First-principles data

At the DD-r2SCAN + one-dimensional multiphonon theory with HSE06 coupling level, Co on the Hf site in HfZrO$_{4}$ in Pc, no. 7 (total magnetic moment 4 μB for q = -1 and 3 μB for q = -2) (remark: a real capture probably passes through an excited state; the host also self-traps holes; from an extrapolated curve; other routes probably dominate; depends on where the coupling is taken; such values missed their lab check badly, and real capture can be far faster) shows a direct multiphonon hole capture cross-section at room temperature, charge state -2 of 3.9e-17 cm².

According to LAK on r2SCAN geometries, an O atom (bonded to 1 In, 1 Ga and 1 Zn; 2.67 Å from the defect) at an O vacancy holding one H (charge +1; as H on metal; the missing O was bonded to 3 In and 1 Zn; nearest metals In at 2.1 Å, In at 2.3 Å, In at 2.4 Å, Zn at 2.4 Å and Zn at 3.0 Å) in amorphous InGaZnO4 (remark: such values missed their lab check; a learned potential made the glass) has a ¹⁷O quadrupole coupling C_Q (eQV_zz/h) of 3.09 MHz.

At the PBEsol + Boltzmann transport level, Ti3B4 in Immm (remark: the same calculation in r2SCAN missed its lab check) shows a phonon-limited electrical resistivity along a at 673 K of 23.6 μΩ·cm, an electrical resistivity due to phonon scattering at 673 K, current along b of 47.2 μΩ·cm, a ρ$_{c}$(673 K), phonon-limited of 52.0 μΩ·cm and a direction-averaged phonon-limited resistivity at 673 K of 36.3 μΩ·cm.

According to r2SCAN+rVV10, wurtzite ZnO alloyed with Li and B at 4.17% and 4.17% of the cation sites, respectively (no applied stress, one SQS realization with cell contents Zn$_{44}$Li$_{2}$B$_{2}$O$_{48}$) has an effective coordination number (ECN) of Zn of 3.9, a mean bond length of zinc atoms of 1.963 Å, an effective coordination number (ECN) of Li of 3.9, a mean bond length of lithium atoms of 1.946 Å, an effective coordination number (ECN) of B of 4.0 and a mean bond length of boron atoms of 1.518 Å.